Computed values

amorphous WO3 with 4.1 OH/nm² (model of the native oxide on W), MoO2Cl2 adsorbed on a full inhibitor layer of butylphosphonic acid (bound by BuPO3H2 + OH* → PC4H10O3* + H2O; 1.4 per nm²), less one molecule per cell,, surface cell area 1.46 nm² by ωB97M-V//r2SCAN+rVV10 (remark: not checked against measurements; one patch of a glass that a learned potential made) → molecular adsorption energy (negative if bound) -0.73 eV
Cu(111) (clean surface), tricarbonyl(trimethylenemethane)ruthenium adsorbed on a full inhibitor layer of acetylacetone (enol) (bound by Hacac → C5H7O2* + ½ H2; 2.7 per nm²), less one molecule per cell,, lateral cell area 1.48 nm², under 10 Pa of gas by transition-state theory on optB88-vdW//r2SCAN+rVV10 (remark: not checked against measurements; the inhibitors move aside, over an unknown barrier; with estimated vibrations) → log10 of the equilibrium fractional coverage by the intact molecule, ignoring reactions (250 °C) -8.3
4H-SiC(0001), with one H on each top Si atom, reaction Si-H* + Hf(OtBu)4 → Si-Hf(OtBu)3* + tBuOH (Hf(OtBu)4 = tetrakis(tert-butoxo)hafnium), 1.56 nm² cell by HSE06-D3(BJ)//r2SCAN+rVV10 (remark: not checked against measurements; on the hexagonally stacked one of this polytype's two terraces) → reaction energy (from the separated reactants to the separated products) 0.54 eV
pristine TiN(100), reaction Mn(EtCp)2 → Mn(EtCp)* + EtCp* (Mn(EtCp)2 = bis(ethylcyclopentadienyl)manganese), surface cell area 1.16 nm² by RPBE//r2SCAN+rVV10 (remark: r2SCAN+rVV10 missed its lab check on barriers; a higher saddle may lie on the way; a lower path may exist; a structure isn't fully relaxed; crowded by its periodic images; the adsorbed molecule has a nearly broken bond) → activation barrier (from the adsorbed state) -0.02 eV
hydroxylated monoclinic HfO2(-111), with 2.3 terminal OH and 2.3 bridging OH per nm², reaction HfCp(NMe2)3 → Hf(C5H5)(NMe2)2* + NMe2* (HfCp(NMe2)3 = (cyclopentadienyl)tris(dimethylamido)hafnium), 1.31 nm² cell by r2SCAN+rVV10 (remark: this method missed its lab check on barriers) → activation barrier (from the adsorbed state) 0.50 eV, transition-state energy (relative to the separated reactants) -1.00 eV
wurtzite CoO(0001) with 5.7 bridging OH per nm² (a model of cobalt's native oxide), reaction Ru(PhEt)(Et-chd) → Ru(PhEt)* + Et-chd (Ru(PhEt)(Et-chd) = (1-ethyl-1,4-cyclohexadiene)(ethylbenzene)ruthenium), 1.40 nm² cell, gas at 10 Pa by transition-state theory on HSE06-D3(BJ)//r2SCAN+rVV10 (remark: r2SCAN+rVV10 missed its lab check on sticking probabilities; a lower path may exist; crowded by its periodic images) → Arrhenius activation energy of the reaction from the adsorbed state (250 °C) 1.47 eV, log10 of the rate constant of the reaction from the adsorbed state in s⁻¹ (250 °C) -0.4
Si0.5Ge0.5(100) whose mixed Si-Ge dimers bear OH on Si and H on Ge, on alternating sides of the row, reaction O-H* + MoOCl4 → O-MoOCl3* + HCl, lateral cell area 1.22 nm², under 10 Pa of gas by transition-state theory on rev-vdW-DF2//r2SCAN+rVV10 (remark: this method missed its lab check on sticking probabilities; one random arrangement of the alloy) → log10 of the reverse rate constant in s⁻¹ (250 °C) 10.5, log10 of the reaction probability per collision (250 °C) 0.0
amorphous SiO2 film surface with an areal OH density of 4.1/nm², reaction [C6H5O]* + Ru(tmm)(CO)3 → [C6H5O]Ru(tmm)(CO)2* + CO (Ru(tmm)(CO)3 = tricarbonyl(trimethylenemethane)ruthenium) at a full inhibitor layer of phenol (bound by phenol + OH* → C6H5O* + H2O; 4.1 per nm²), lateral cell area 1.45 nm², under 10 Pa of gas by transition-state theory on rev-vdW-DF2//r2SCAN+rVV10 (remark: not checked against measurements; from a constrained structure, not a true saddle; one patch of a glass that a learned potential made; the final products' energy is unknown; the slab has a lower form; with estimated vibrations) → log10 of the net rate per site in s⁻¹, ignoring competing reactions (150 °C) -52.9, log10 of the net rate per site in s⁻¹, ignoring competing reactions (250 °C) -43.1, log10 of the net rate per site in s⁻¹, ignoring competing reactions (350 °C) -36.5
Mo(110) (clean surface), reaction MoF6 → MoF5* + F* at a full inhibitor layer of pyridine (bound by pyridine → C5H4N* + ½ H2; 4.6 per nm²), lateral cell area 1.54 nm², under 10 Pa of gas by transition-state theory on r2SCAN+rVV10 (remark: not checked against measurements; each molecule is taken to wait as the bound ion; from a constrained structure, not a true saddle; the adsorbed precursor is ionized, so this holds only at about one per cell; the top may be a constrained point on the way into the layer; with estimated vibrations) → log10 of the prefactor of the reaction from the adsorbed state in s⁻¹ (400 °C) 12.7, log10 of the rate constant of the reaction from the adsorbed state in s⁻¹ (400 °C) 3.0
uncovered cubic TaN(100) in a distorted form, reaction Ru(EtCp)(NC4H4) → Ru(NC4H4)* + EtCp* (Ru(EtCp)(NC4H4) = (ethylcyclopentadienyl)(pyrrolyl)ruthenium), surface cell area 1.54 nm² by rev-vdW-DF2//r2SCAN+rVV10 (remark: r2SCAN+rVV10 missed its lab check on barriers; a higher saddle may lie on the way; a structure isn't fully relaxed; crowded by its periodic images; its electronic state is in doubt; the adsorbed molecule has a nearly broken bond; the ideal slab's distortion is peculiar to this cell) → activation barrier (from the adsorbed state) 1.45 eV
Ru(0001) (clean surface), reaction [C6H9]* + RuO4 → [C6H9]O2RuO2* at a full inhibitor layer of 1-hexyne (bound by BuCCH → C6H9* + ½ H2; 6.3 per nm²), less one molecule per cell,, surface cell area 1.57 nm² by r2SCAN+rVV10 (remark: not checked against measurements; the top may be a constrained point on the way into the layer) → transition-state energy (relative to the separated reactants) -0.65 eV
W(110) (clean surface), reaction Al(iBu)3 → C12H26Al* + H* (by C-H scission; Al(iBu)3 = triisobutylaluminium) at a full inhibitor layer of aniline (bound by aniline → C6H6N* + ½ H2; 2.7 per nm²), lateral cell area 1.48 nm², under 10 Pa of gas by transition-state theory on optB88-vdW//r2SCAN+rVV10 (remark: not checked against measurements; with estimated vibrations) → log10 of the rate constant of the reaction from the adsorbed state in s⁻¹ (250 °C) -4.7